Calculated properties

| compound | space group | case | method | remark | result |
|---|---|---|---|---|---|
| Ag3HfCl7 | Cm | - | PBEsol | - | mean distance from the Cl site to its first shell of neighbours 2.417 Å |
| Hf3S5Te | P3m1 | - | r2SCAN+D3(BJ) | - | density of states within about 0.2 eV of the Fermi level 0.190 states/eV per atom |
| VNbCN | C2/m | - | MACE-MPA-0 (machine-learned potential) | - | energy of formation -0.74 eV per atom |
| HgIn4P4S | R3m | - | r2SCAN | - | lattice constant a 4.176 Å; lattice constant c 51.28 Å; density 5.248 g/cm³; mean distance to the nearest neighbour 2.523 Å |
| C12H28NiP2Se4 | P2_1/c | - | r2SCAN+rVV10 | doubtful | mean electron mass 2.44 electron masses |
| LiScRhPt | F-43m | at the lattice parameters of MgScRhPt | r2SCAN | - | elastic constant C44 46.89 GPa; Poisson's ratio (Hill average) 0.332; longitudinal speed of sound in a polycrystal 3.954 km/s; transverse speed of sound in a polycrystal 1.984 km/s; elastic Debye temperature 262.8 K |
| MgSn2ZnTe4 | P2/m | - | r2SCAN | - | mean distance from the Zn site to its 6 nearest neighbours 2.944 Å |
| MgSc2SiN4 | I-42m | - | PBEsol | - | elastic Debye temperature 580.3 K |
| InNi4 | Immm | no spin | BLYP | - | density of states within about 0.4 eV of the Fermi level 1.528 states/eV per atom |
| Ca2SnSiP4 | I-4 | at the lattice parameters of Cd2SnSiP4 | r2SCAN | doubtful | mean electron mass 0.76 electron masses |
| In2GaAlSb2As2 | Cm | +0.8% uniaxial strain along [001] | PET-OMat-S+D3(BJ) (machine-learned potential) | - | energy relative to the unstrained cell 0.366 meV/atom; uniaxial stress, positive in tension 0.530 GPa |
| HfRhIn5 | P4/mmm | at p = 2 GPa | r2SCAN | - | change in volume -1.981 % |